DFT results

gas-phase dissociative ionization e⁻ + SnCl4(NMe3) → SnCl3(NMe3)⁺ + Cl + 2 e⁻ by PBE0-D3(BJ)//ωB97X-D3(BJ) (remark: not checked against measurements) -> thermochemical threshold energy at 0 K 9.83 eV
gas-phase dissociative ionization e⁻ + Ir(Me-amd)(CO) → Ir(Me-amd)⁺ + CO + 2 e⁻, Me-amd: N,N'-dimethylacetamidinato by r2SCAN-D4//ωB97X-D3(BJ) (remark: not checked against measurements) -> thermochemical threshold energy at 0 K 9.50 eV
gas-phase electron–TaCl₃I collision process yielding the TaCl₂I⁺ fragment ion, a neutral Cl atom and 2 free electrons by B2GP-PLYP-D3(BJ)//ωB97X-D3(BJ) (remark: not checked against measurements) -> thermochemical threshold energy at 0 K 11.72 eV
the gas-phase ion-pair formation e⁻ + Mo(NtBu)2Cl2 → Mo(NtBu)Cl2⁻ + NtBu⁺ (rearranged) + e⁻ by ωB97M-V//ωB97X-D3(BJ) (remark: not checked against measurements; a ground state's spin is unsure) -> thermochemical threshold energy at 0 K 8.59 eV
gas-phase dissociative electron attachment e⁻ + FeCpH(CO)2 → FeH(CO)2⁻ + Cp by PBE0-D3(BJ)//ωB97X-D3(BJ) (remark: not checked against measurements; the double hybrid and the other functionals disagree) -> thermochemical threshold energy at 0 K 2.21 eV
gas-phase dissociative electron attachment e⁻ + PtMe2(cod) → PtMe2⁻ + cod, cod: 1,5-cyclooctadiene by B2GP-PLYP-D3(BJ)//ωB97X-D3(BJ) (remark: not checked against measurements) -> thermochemical threshold energy at 0 K 1.91 eV
the gas-phase dissociative ionization e⁻ + CH2OH → CH2⁺ + OH + 2 e⁻, parent molecule: hydroxymethyl radical by CCSD(T)//ωB97X-D3(BJ) (remark: not checked against measurements) -> thermochemical threshold energy at 0 K 14.83 eV
ion-pair production in the gas phase (e + ScCl₃(CO) → ScCl₂(CO)⁺ + Cl⁻ + e) by B2GP-PLYP-D3(BJ)//ωB97X-D3(BJ) (remark: not checked against measurements) -> thermochemical threshold energy at 0 K 8.43 eV